Calculated properties

compound; space group; theory; result
TaW4Ru; P-3m1; MACE-MPA-0 (machine-learned potential); compression modulus 300 GPa
cubic Au3Rh; No. 221; LDA (VWN); average v_F 3.576 10⁵ m/s